compound & space group & case & functional & remark & result \\
\hline
MgZnO$_{2}$ & P4mm & uniaxial strain ε = +1.5% along [001] & DFT-PBEsol & - & elastic strain energy 1.179 meV atom⁻¹; σ$_{uniaxial}$ (tensile > 0) 2.736 GPa \\
corundum-type indium oxide & - & (0001) biaxial strain, ε = +2% & PET-OMat-S (machine-learned potential) & - & elastic strain energy 9.164 meV atom⁻¹; ⟨σ$_{∥}$⟩ (tension positive) 5.402 GPa \\
Ni$_{4}$GeSi$_{3}$ & R3 & (10$\bar{1}$0) biaxial strain, ε = -0.75% & PET-OMat-S (machine-learned potential) & - & elastic strain energy 0.682 meV atom⁻¹; ⟨σ$_{∥}$⟩ (tension positive) -1.312 GPa \\
W$_{2}$MoO$_{9}$ & Cmmm & (001) biaxial strain, ε = +1% & DFT-PBEsol & - & elastic strain energy 3.609 meV atom⁻¹; ⟨σ$_{∥}$⟩ (tension positive) 4.469 GPa \\
Nb$_{7}$Co$_{6}$ μ phase & - & (0001) biaxial strain, ε = +4.5% & PET-MAD-S 1.6 (machine-learned potential) & - & elastic strain energy 55.75 meV atom⁻¹; ⟨σ$_{∥}$⟩ (tension positive) 13.60 GPa \\
Mo$_{2}$S$_{2}$SeTe & P3m1 & (0001) biaxial strain, ε = -3% & rev-vdW-DF2 & - & elastic strain energy 27.13 meV atom⁻¹; ⟨σ$_{∥}$⟩ (tension positive) -7.420 GPa \\
HgZn3S4 & P3m1 & -2% biaxial strain in the (10-10) plane & DFT-PBEsol & - & elastic strain energy 6.616 meV atom⁻¹; ⟨σ$_{∥}$⟩ (tension positive) -2.478 GPa \\
B4 magnesium oxide & - & (10$\bar{1}$0) biaxial strain, ε = +1% & PET-OMAD-S (machine-learned potential) & - & elastic strain energy 1.030 meV atom⁻¹; ⟨σ$_{∥}$⟩ (tension positive) 1.426 GPa \\
AgCu$_{5}$Sn$_{2}$ & Pm & (100) biaxial strain, ε = +1% & MACE-MPA-0 (machine-learned potential) & - & elastic strain energy 1.195 meV atom⁻¹; ⟨σ$_{∥}$⟩ (tension positive) 1.250 GPa \\
cubic strontium titanate & Pm$\bar{3}$m & uniaxial strain ε = +1.5% along [111] & DFT-HSE06 & doubtful: it includes the strain energy of another functional's geometry & elastic strain energy -0.882 meV atom⁻¹ \\
WMoS$_{4}$ & - & 2D form, uniaxially strained in-plane by +3%, normal to a shortest lattice vector & DFT (LDA) & - & elastic strain energy 10.79 meV atom⁻¹; uniaxial stress (tension positive) 3.957 N/m \\
AgCu$_{2}$Au & P3m1 & (10$\bar{1}$0) biaxial strain, ε = +1.2% & PET-MAD-S 1.6 (machine-learned potential) & - & elastic strain energy 2.067 meV atom⁻¹; ⟨σ$_{∥}$⟩ (tension positive) 1.799 GPa \\
2H-tungsten diselenide & P6$_{3}$/mmc & (0001) biaxial strain, ε = -0.5% & MACE-MPA-0+D3(BJ) (machine-learned potential) & - & elastic strain energy 0.704 meV atom⁻¹; ⟨σ$_{∥}$⟩ (tension positive) -1.114 GPa \\
AlBAs$_{2}$ & I2$_{1}$2$_{1}$2$_{1}$ & uniaxial strain ε = -3% along [001] & MACE-MPA-0 (machine-learned potential) & - & elastic strain energy 3.211 meV atom⁻¹; σ$_{uniaxial}$ (tensile > 0) -1.815 GPa \\
Sr3ZrHf2O9 & P4/mmm & -0.75% biaxial strain in the (110) plane & MACE-MPA-0 (machine-learned potential) & - & elastic strain energy 1.600 meV atom⁻¹; ⟨σ$_{∥}$⟩ (tension positive) -2.401 GPa \\
Ga$_{2}$AlAsSb$_{2}$ & P3m1 & (0001) biaxial strain, ε = +1% & DFT-r2SCAN & - & elastic strain energy 2.151 meV atom⁻¹; ⟨σ$_{∥}$⟩ (tension positive) 1.253 GPa \\
W$_{2}$MoSi$_{6}$ & C2/m & (001) biaxial strain, ε = -3% & PET-OMAD-S (machine-learned potential) & - & elastic strain energy 38.42 meV atom⁻¹; ⟨σ$_{∥}$⟩ (tension positive) -16.13 GPa \\
Fe$_{3}$Co$_{6}$InAl$_{2}$ & Immm & -3.6% biaxial strain parallel to (001), zero out-of-plane strain & MACE-MPA-0 (machine-learned potential) & - & elastic strain energy 54.81 meV atom⁻¹; ⟨σ$_{∥}$⟩ (tension positive) -22.14 GPa \\
titanium dioxide & P3$_{2}$21 & (0001) biaxial strain, ε = -0.8% & PET-OMAD-S (machine-learned potential) & - & elastic strain energy 0.505 meV atom⁻¹; ⟨σ$_{∥}$⟩ (tension positive) -0.526 GPa \\
MgSnGe2Sb4 & Cm & +1.5% uniaxial strain along [010] & DFT-r2SCAN & doubtful & elastic strain energy 1.465 meV atom⁻¹ \\
wurtzite cadmium telluride & - & uniaxial strain ε = -1% along [1$\bar{1}$00] & bond-order (force field) & - & elastic strain energy 0.465 meV atom⁻¹; σ$_{uniaxial}$ (tensile > 0) -0.412 GPa \\
Cs$_{5}$Sr$_{2}$As$_{3}$ & I4/mmm & (100) biaxial strain, ε = +0.75% & PET-MAD-S 1.6 (machine-learned potential) & - & elastic strain energy 0.508 meV atom⁻¹; ⟨σ$_{∥}$⟩ (tension positive) 0.247 GPa \\
elpasolite cesium sodium indium chloride & - & (001) biaxial strain, ε = -1.6% & DFT-PBEsol & - & elastic strain energy 2.746 meV atom⁻¹; ⟨σ$_{∥}$⟩ (tension positive) -0.879 GPa \\
Cu$_{2}$PbO$_{2}$ & C2/c & +2.25% shear deformation between [001] and [010] & DFT-PBEsol & - & elastic strain energy 0.492 meV atom⁻¹; shearing stress 0.469 GPa \\
LaYO3 & P-3m1 & +3% biaxial strain in the (0001) plane, other dimensions held & DFT-PBEsol & - & elastic strain energy 27.03 meV atom⁻¹; ⟨σ$_{∥}$⟩ (tension positive) 9.493 GPa \\
In2SeS & - & sheet, -1.2% biaxial strain in its plane & DFT-PBEsol & - & elastic strain energy 2.392 meV atom⁻¹; average in-plane stress (tensile positive) -0.944 N/m \\
Mg$_{3}$ZnCd$_{2}$S$_{3}$Se$_{3}$ & Cm & uniaxial strain ε = +3% along [010] & PET-MAD-S 1.6 (machine-learned potential) & - & elastic strain energy 3.597 meV atom⁻¹; σ$_{uniaxial}$ (tensile > 0) 1.545 GPa \\
Zr$_{5}$Al$_{2}$C$_{3}$ & R$\bar{3}$m & (0001) biaxial strain, ε = +1% & PET-MAD-S 1.6 (machine-learned potential) & - & elastic strain energy 3.190 meV atom⁻¹; ⟨σ$_{∥}$⟩ (tension positive) 2.900 GPa \\
gallium selenide & I4/mcm & uniaxial strain ε = +2.4% along [110] & MACE-MPA-0 (machine-learned potential) & - & elastic strain energy 2.060 meV atom⁻¹; σ$_{uniaxial}$ (tensile > 0) 1.123 GPa \\
GeSiO$_{4}$ & P6$_{3}$ & (0001) biaxial strain, ε = -3% & CHGNet 0.3.0+D3(BJ) (machine-learned potential) & - & elastic strain energy 6.805 meV atom⁻¹; ⟨σ$_{∥}$⟩ (tension positive) -2.467 GPa \\
NbW & Cmmm & uniaxial ε_[010] = +1.5%, ε$_{⊥}$ = 0 & PET-OMat-S (machine-learned potential) & - & elastic strain energy 3.571 meV atom⁻¹; σ$_{uniaxial}$ (tensile > 0) 4.415 GPa \\
GeS & - & sheet, -0.5% biaxial strain in its plane & CHGNet 0.3.0 (machine-learned potential) & - & elastic strain energy 0.135 meV atom⁻¹; average in-plane stress (tensile positive) -0.088 N/m \\